{"formula": "amorphous InGaZnO4 generated with a cooling rate of 270 K/ps", "case": "Zn atom (bonded to 3 O; 3.46 Å from the defect) at interstitial H (charge -1; as H on metal; nearest metals In at 1.7 Å, Zn at 3.0 Å, Ga at 3.2 Å, Zn at 3.4 Å and Zn at 3.5 Å)", "xc": "r2SCAN", "remark": "not checked against measurements; a learned potential made the glass; usually not the lowest form at this charge; without the cell's charged background, about 0.2 eV higher per unit of positive charge; with the core hole its sign may differ", "initial-state zinc 1s core-electron binding energy minus its mean value in the film without defects [eV]": 0.64, "initial-state Zn 1s core-level binding energy shift relative to the same atom in the defect-free structure [eV]": -0.17}